Computed values

compound & case & functional & remark & result \\
\hline
the aqueous cleavage of the Sn-N bond of Sn(OH)3-NHSn(OH)3 (a cluster model of the oxidised surface of a nitride of Sn) by HF & 3 further explicit waters, etchant at 1 mol/L, a path on which the metal first binds the new group & ωB97M-V/SMD//B3LYP-D4 & this method missed its lab check; includes the metal's uptake of water; the metal may hold too few waters; forms with a further bridge, which can be much lower, were left out & Gibbs energy with respect to the infinitely separated reactants of the intermediate with the bond intact and a new group other than water coordinated to the metal at 25 °C -133.0 kJ mol⁻¹; free-energy change from the separated reactants to the second transition state (Sn–N bond scission accompanied by hydrogen transfer) at 25 °C -63.8 kJ mol⁻¹; Gibbs free energy of the product complex relative to the separated reactants at 25 °C -138.7 kJ mol⁻¹ \\
reaction of Si(SiH$_{3}$)$_{2}$F-SiH$_{3}$ (a silicon cluster model) with H$_{3}$O⁺ in water that hydrolyzes the Si–Si bond & microsolvated by 3 extra waters, 1 mol/L etchant, associative route & LC-ωPBE-D3(BJ)/SMD//B3LYP-D4 & this method missed its lab check; a structure keeps a stray imaginary mode; probably too high, as the hydronium must stay beside the bond & ΔG(separated reactants → intermediate adduct) at 25 °C 90.9 kJ mol⁻¹ \\